Computed values

CaMg2As2 (P-3m1), (10-12) surface, ending in half a plane of Ca over Mg, from the bulk band edges
functional: HSE06 hybrid DFT
valence band maximum below the vacuum level: 3.72 eV

Al2Ba3S6 (C2/c, monoclinic), (001) facet, terminated by Ba over S, from the bulk band edges
functional: HSE06 hybrid DFT
valence band maximum below the vacuum level: 5.65 eV

rock-salt lead monoselenide (Fm-3m, cubic), (111) facet, terminated by half a plane of Pb over Se, from the bulk band edges
functional: HSE06 hybrid DFT
valence band maximum below the vacuum level: 4.05 eV

9R-caesium nickel fluoride, (10-11) facet, terminated by Cs over F, from the bulk band edges
functional: r²SCAN+U
valence band maximum below the vacuum level: 6.45 eV

In2Se4Sr (Fddd, orthorhombic), (001) facet, terminated by half a plane of Se over 2 Sr, 2 Se, In, In, 4 Se, In, In, 2 Se, 2 Sr, 2 Se and In, from the bulk band edges
functional: r²SCAN+rVV10
valence band maximum below the vacuum level: 5.43 eV

CsAuCl4 (caesium tetrachloroaurate) (C2/c, monoclinic), (001) facet, terminated by half a plane of Cs over Cl, from the bulk band edges
functional: HSE06 hybrid DFT
valence band maximum below the vacuum level: 7.02 eV

MnNb3O6 (C2/m, monoclinic), (11-1) facet, terminated by 2 O over O, from the bulk band edges
functional: HSE06 hybrid DFT
valence band maximum below the vacuum level: 3.82 eV

CaGe2O7V (C2, monoclinic), (001) facet, terminated by O over O and CaV, from the bulk band edges
functional: r²SCAN+U
valence band maximum below the vacuum level: 5.99 eV

CuGa4InSe8 (P-42m, tetragonal), (101) facet, terminated by Se over Se and Ga, from the bulk band edges
functional: HSE06 hybrid DFT
valence band maximum below the vacuum level: 6.00 eV

Ba3MoO6 (C2/m), (100) surface, ending in 2 O over BaMo, from the bulk band edges
functional: HSE06 hybrid DFT
valence band maximum below the vacuum level: 5.90 eV

GdO9Ta3 (C2/m, monoclinic), (100) facet, terminated by 2 Ta over O, from the bulk band edges
functional: HSE06 hybrid DFT
valence band maximum below the vacuum level: 7.26 eV

BaO8V3 (P21/m, monoclinic), (10-1) facet, terminated by O over V, O, 2 O and VO2, from the bulk band edges
functional: HSE06 hybrid DFT
valence band maximum below the vacuum level: 8.16 eV

O9P2SiV (P4/ncc, tetragonal), (100) facet, terminated by half a plane of O over P, half a plane of O, O, O, VSiO, O, O, 2 O, P, P, 2 O and O, from the bulk band edges
functional: HSE06 hybrid DFT
valence band maximum below the vacuum level: 10.06 eV

O7Sr3Zr2 (I4/mmm, tetragonal), (110) facet, terminated by half a plane of O over Sr3Zr2O3, from the bulk band edges
functional: r2SCAN meta-GGA
valence band maximum below the vacuum level: 5.88 eV

MgHg4S5 (I-4m2), (001) surface, ending in half a plane of Hg over S, Hg, S and Mg, from the bulk band edges
functional: r²SCAN+rVV10
valence band maximum below the vacuum level: 5.65 eV

C3H8Cl5N2NaO2Os (P-1), (100) surface, ending in H over H, C (out of CHN), N (out of HNClO), Cl, C, HClO (out of HNClO), H, HN (out of CHN), C, NaOs and H, from the bulk band edges
functional: HSE06 hybrid DFT
valence band maximum below the vacuum level: 6.10 eV

Cu2Mg(PO4)2 (P1), (100) surface, ending in half a plane of Cu over O, O and Cu, from the bulk band edges
functional: r2SCAN meta-GGA
valence band maximum below the vacuum level: 6.67 eV

Ba2Ni2ClF7 (P21/m), (010) surface, ending in half a plane of F over Ba2Ni2ClF, from the bulk band edges
functional: r²SCAN+U
valence band maximum below the vacuum level: 7.47 eV

MgB2O4 (magnesium metaborate) (C2/c, monoclinic), (100) facet, terminated by B over 2 O, from the bulk band edges
functional: HSE06 hybrid DFT
valence band maximum below the vacuum level: 7.92 eV

beta-lithium metatitanate (C2/c, monoclinic), (13-3) facet, terminated by Li2TiO3 over Li2TiO3, from the bulk band edges
functional: HSE06 hybrid DFT
valence band maximum below the vacuum level: 7.12 eV

Zn2SiO4 (zinc orthosilicate) (R-3, rhombohedral), (10-11) facet, terminated by O (out of 3 O) over Zn, Si, O, Zn (out of ZnO) and 2 O, from the bulk band edges
functional: r2SCAN meta-GGA
valence band maximum below the vacuum level: 7.88 eV

CoO5Sn2 (Cmcm, orthorhombic), (001) facet, terminated by O over SnO, from the bulk band edges
functional: r²SCAN+U
valence band maximum below the vacuum level: 6.43 eV

BaCoN3 (C2/m, monoclinic), (11-1) facet, terminated by N over N and N, from the bulk band edges
functional: HSE06 hybrid DFT
valence band maximum below the vacuum level: 3.58 eV

dirhodium trioxide(II), (100) facet, terminated by O over Rh, from the bulk band edges
functional: r2SCAN meta-GGA
valence band maximum below the vacuum level: 4.99 eV